Au1 Pb1 Y2 (space group P21/m, no. 11) was studied in AM05, where its electronic DOS in a window of about ±0.4 eV centered on the Fermi energy equals 0.803 states/eV per atom.

Cr3 Ge2 Mo3 (space group R32, no. 155) (1 + 1 superlattice) was studied in LDA, where its electronic DOS in a window of about ±0.4 eV centered on the Fermi energy equals 0.685 states/eV per atom.

Within MS-B86bl, Ag1 Au1 V1 (space group C2/m, no. 12) (2 + 2 superlattice) is found to have an electronic DOS in a window of about ±0.4 eV centered on the Fermi energy of 0.609 states/eV per atom.

Within LDA, NiSnBi2 (space group P3m1) is found to have an electronic DOS in a window of about ±0.4 eV centered on the Fermi energy of 0.633 states/eV per atom.

Within r2SCAN+rVV10, Pd4 S1 Te1 (space group P-3m1, no. 164) (2 + 2 superlattice) is found to have an electronic DOS in a window of about ±0.4 eV centered on the Fermi energy of 0.505 states/eV per atom.

Within r²SCAN, Al2 Co3 Ni1 (space group P4/mmm, no. 123) is found to have an electronic DOS in a window of about ±0.4 eV centered on the Fermi energy of 0.647 states/eV per atom, a degree of spin polarisation around EF of -54.72 % and a highest spin magnetic moment among all atomic sites of 1.314 μB.

Ca1 Ga8 La2 Mg1 (space group P-4m2, no. 115) (2 + 2 superlattice) was studied in TM, where its electronic DOS in a window of about ±0.4 eV centered on the Fermi energy equals 0.535 states/eV per atom.

Within MVS, Al1 Ga1 Hf2 In2 Ti2 (space group Pmm2, no. 25) (2 + 2 superlattice) is found to have an electronic DOS in a window of about ±0.4 eV centered on the Fermi energy of 0.670 states/eV per atom.

Within r2SCAN+SOC, Mg2 Pd3 Ta1 (space group P4/mmm, no. 123) is found to have an electronic DOS in a window of about ±0.4 eV centered on the Fermi energy of 0.439 states/eV per atom.

NiAs-type ScTe (space group P63/mmc) was studied in SCAN, where its electronic DOS in a window of about ±0.4 eV centered on the Fermi energy equals 0.745 states/eV per atom.

Within r²SCAN, rutile ruthenium dioxide is found to have an electronic DOS in a window of about ±0.4 eV centered on the Fermi energy of 0.608 states/eV per atom.

Within GGA-PBEsol, Sc2B (space group Fd-3m) is found to have an electronic DOS in a window of about ±0.4 eV centered on the Fermi energy of 1.440 states/eV per atom.

Within HSE06, Bi2 Se3 Sn2 Te3 (space group P-1, no. 2) (2 + 2 superlattice) is found to have an electronic DOS in a window of about ±0.4 eV centered on the Fermi energy of 0.309 states/eV per atom.

Within r²SCAN, Au3 Sn1 (space group Imm2, no. 44) is found to have an electronic DOS in a window of about ±0.4 eV centered on the Fermi energy of 0.328 states/eV per atom.

Within r²SCAN, Ge2 La1 Pd1 (space group Cmcm, no. 63) is found to have an electronic DOS in a window of about ±0.4 eV centered on the Fermi energy of 0.390 states/eV per atom.

Within HSE06, Fe1 Mo1 Pt2 (space group P4/mmm, no. 123) is found to have an electronic DOS in a window of about ±0.4 eV centered on the Fermi energy of 0.365 states/eV per atom, a degree of spin polarisation around EF of -15.51 % and a highest spin magnetic moment among all atomic sites of 3.455 μB.